Calculated properties

AlAu3 (space group #12); r2SCAN; average volume of gold atoms by Bader partitioning: 20.4 Å^3; average volume of aluminum atoms by Bader partitioning: 6.5 Å^3
InAg2NaBr6 (space group #146); r²SCAN+rVV10; m*_DOS (electrons): 0.34 m_0; CB effective density of states at room temperature: 5.1e+18 cm^-3; energy separation to the next conduction band: 1.85 eV; hole effective mass: 2.3 m_0; valence-band density-of-states effective mass: 7.0 m_0; effective density of states at the valence band edge at room temperature: 4.7e+20 cm^-3
In3Mg5 (space group #69); r2SCAN; resistivity × MFP, worst axis: 12.6 ×10⁻¹⁶ Ω m²
Al2NaKH8 (space group #166); r2SCAN; shortest Al–H bond length: 1.62 angstrom; shortest Na–H bond length: 2.36 angstrom; shortest K–H bond length: 2.70 angstrom
NiMgO3 (space group #62); r²SCAN+U; average volume of magnesium atoms by Bader partitioning: 4.5 Å^3; average volume of nickel atoms by Bader partitioning: 6.7 Å^3; average volume of oxygen atoms by Bader partitioning: 10.9 Å^3
CrPSe3 (space group #2); r²SCAN+rVV10; calculated lowest direct bandgap: 0.44 eV
Sc2Cu3CsS5 (space group #63); r²SCAN shifted to the HSE06 gap; refractive index along the a axis at 589 nm: 3.02; refractive index at 589 nm for light polarized along b: 3.05; real part of the refractive index for E ∥ c at 589 nm: 3.21
Ga2ZnNiLa (space group #44); r2SCAN; average Bader charge of La: 1.51 e; average Bader charge of Ni: -0.67 e; average Bader charge of Zn: -0.12 e; average Bader charge of Ga: -0.36 e